{"compound": "NbMoSi2C4", "space_group": "P3m1", "system": "In-for-Mo substitution, 1 in 4", "method": "PBEsol+DMFT", "maximum PM-phase persistent d-shell moment [μB]": 0.296, "largest instantaneous d-shell moment m_inst [μB]": 1.753}
{"compound": "IrGe4", "space_group": "P3_121", "system": "Cd-for-Ge substitution (site 2 of 3), 1 in 24", "method": "PBEsol", "energy of substitution [eV]": 0.97}
{"compound": "V12MnAl3", "space_group": "Pmmm", "method": "r2SCAN", "lattice parameter a [Å]": 4.726, "b [Å]": 4.747, "c-axis lattice parameter [Å]": 9.502}
{"compound": "Pt5NiGeSi2", "space_group": "I-4m2", "system": "(100)-oriented surface, 5.8 Å film", "method": "HISS", "remark": "doubtful: the cell's symmetry or starting geometry may have kept it from a lower structure", "D(E) averaged from about 0.2 eV below to about 0.2 eV above E_F [states/eV per atom]": 0.264}
{"compound": "Hf3TiIr2Al16", "space_group": "I4mm", "method": "r2SCAN+D3(BJ)-ATM", "mean atomic volume [A^3/atom]": 16.4}
{"compound": "Ca3Mg4Y2", "system": "(0001) thin film, about 10 Å thick (on the ordered crystal's own axes)", "method": "HSE06", "computed energy gap [eV]": 0.00}
{"compound": "TiMo3Se8", "space_group": "Pmm2", "method": "rVV10", "D(E) averaged from about 0.4 eV below to about 0.4 eV above E_F [states/eV per atom]": 0.401}
{"compound": "FeCoPt", "space_group": "P-6m2", "system": "(11-20)-oriented surface, 6.1 Å film", "method": "AM05", "remark": "doubtful: it includes the strain energy of another functional's geometry", "specific surface energy [J m-2]": 2.43}
{"compound": "HfAgAu3", "space_group": "Amm2", "method": "PET-MAD-S 1.6 (machine-learned potential)", "transverse wave speed c_T in a polycrystalline solid [km/s]": 1.164, "Debye temperature Θ_D from the average sound velocity [K]": 149.2}
{"compound": "Cr3Fe2Al6", "space_group": "Immm", "method": "PBEsol", "D(E) averaged from about 0.4 eV below to about 0.4 eV above E_F [states/eV per atom]": 0.535, "spin polarisation in the vicinity of the Fermi level [%]": -22.28, "maximum spin magnetic moment on a single atom [μB]": 2.805}
{"compound": "NbMn2", "space_group": "P6_3/mmc", "system": "neutral vacancy on the Mn sublattice (site 2 of 2), 36-atom cell, Nb-rich", "method": "SCAN", "remark": "doubtful: it includes the strain energy of another functional's geometry", "formation energy [eV]": 2.16}
{"compound": "Ba2InTe4", "space_group": "P2_1/m", "method": "r2SCAN+SOC", "D(E) averaged from about 0.4 eV below to about 0.4 eV above E_F [states/eV per atom]": 0.082}
{"compound": "D022 TaPd3", "method": "WC", "D(E) averaged from about 0.4 eV below to about 0.4 eV above E_F [states/eV per atom]": 0.399}
{"compound": "Sc3NiGa3Ge2", "space_group": "P-62m", "system": "(10-10)-oriented surface, 5.7 Å film", "method": "PBEsol+DMFT", "maximum PM-phase persistent d-shell moment [μB]": 0.000, "largest instantaneous d-shell moment m_inst [μB]": 1.007, "mass enhancement factor": 1.030}
{"compound": "HfSbTe", "space_group": "Immm", "system": "(100) surface, 5.8 Å film", "method": "r2SCAN", "specific surface energy [J m-2]": 0.98}
{"compound": "ordered Ba0.5Sr2.5Ti2O7", "space_group": "Cmmm", "method": "HSE06", "mixing energy relative to Sr3Ti2O7 and Ba3Ti2O7 in the I4/mmm structure [meV/atom]": 3.065}
{"compound": "Hg3SSe2", "space_group": "Cc", "system": "(010) surface, 12.8 Å film", "method": "PBEsol", "ionisation energy [eV]": 5.31}
{"compound": "Ti2Au", "space_group": "I4/mmm", "system": "(001)-oriented surface, 11.1 Å film", "method": "r2SCAN", "computed energy gap [eV]": 0.00}
{"compound": "AuAg2", "space_group": "I4/mmm", "system": "neutral vacancy on the Au sublattice, 27-atom cell, Au-rich", "method": "PBEsol", "formation energy [eV]": 0.89}
{"compound": "ZrTi6N7", "space_group": "I4/mmm", "system": "C-for-N substitution (site 1 of 4), 7.14% C", "method": "LDA", "D(E) averaged from about 0.4 eV below to about 0.4 eV above E_F [states/eV per atom]": 0.411}
{"compound": "ordered Sn1.5GeSi0.5N4", "space_group": "R3m", "system": "neutral vacancy on the Ge sublattice (6-fold site), 56-atom cell", "method": "PBEsol+SOC", "remark": "doubtful: the moment doesn't fit the electron count, so bands are partly filled on this k-mesh", "net spin magnetic moment per cell [μB]": 3.734, "maximum spin magnetic moment on a single atom [μB]": 0.379, "largest absolute orbital contribution to an atom's magnetic moment [μB]": 0.001}
{"compound": "ordered NbMoS2.5Se1.5", "space_group": "P1", "system": "P-for-Se substitution (site 1 of 3), 1 in 6", "method": "rVV10", "energy of substitution [eV]": 1.22}
{"compound": "ordered Ge0.5Si2.5C", "space_group": "P3m1", "system": "P-for-C substitution (next to 4 Si), 1 in 8", "method": "MS-PBEl", "D(E) averaged from about 0.4 eV below to about 0.4 eV above E_F [states/eV per atom]": 0.167}
{"compound": "ordered Hf0.5Ti0.5S0.25Se1.75", "space_group": "P3m1", "method": "r2SCAN+D3(BJ)", "lattice parameter a [Å]": 3.639, "c-axis lattice parameter [Å]": 24.28}